Computed values

Within ωB97M-V//ωB97X-D3(BJ), gaseous NF2⁻ (singlet, anion of: nitrogen difluoride) is found to have an electronic energy of the triplet relative to the singlet of 0.43 eV.
gaseous ZrF2Cl⁻ (singlet, anion of: chlorodifluorozirconium) was studied in ωB97M-V//ωB97X-D3(BJ), where its electronic energy of the triplet relative to the singlet equals 0.42 eV.
Within r2SCAN-D4//ωB97X-D3(BJ), gaseous Pd(OH)⁻ (singlet, anion of: hydroxopalladium) is found to have an electronic energy of the triplet relative to the singlet of 0.50 eV.
Within B2GP-PLYP-D3(BJ)//ωB97X-D3(BJ), gaseous RuOCl⁺ (singlet, cation of: chlorooxoruthenium) is found to have an electronic energy of the triplet relative to the singlet of 0.57 eV and an electronic energy of the quintet relative to the singlet of 0.87 eV.
Within r2SCAN-D4//ωB97X-D3(BJ), gaseous SbFBr⁻ (singlet, anion of: bromofluoroantimony) (remark: a ground state's spin is unsure) is found to have an electronic energy of the triplet relative to the singlet of -0.08 eV.
gaseous ZrF(NMe2)2⁻ (singlet, anion of: bis(dimethylamido)fluorozirconium) was studied in ωB97M-V//ωB97X-D3(BJ), where its electronic energy of the triplet relative to the singlet equals 0.50 eV.
Within r2SCAN-D4//ωB97X-D3(BJ), gaseous La(NH2)2⁻ (singlet, anion of: diamidolanthanum) is found to have an electronic energy of the triplet relative to the singlet of 0.22 eV.
gaseous SnOF⁺ (singlet, cation of: fluorooxotin) was studied in PBE0-D3(BJ)//ωB97X-D3(BJ) (remark: a ground state's spin is unsure), where its electronic energy of the triplet relative to the singlet equals 0.13 eV.